Simulation summary

With r²SCAN ΔSCF on r²SCAN+rVV10 geometries, we obtain for a C atom (bonded to 2 C and F) of intact adsorbed hexafluorobutadiene on bare monoclinic ZrO2(-111) (coverage 0.75 per nm²) (remark: its lab check passed, but had no case like this; at best metastable, as a reacted form is lower) a BE(C 1s) relative to E_vac of the surface prior to adsorption (single-line experimental calibration) of 292.24 eV.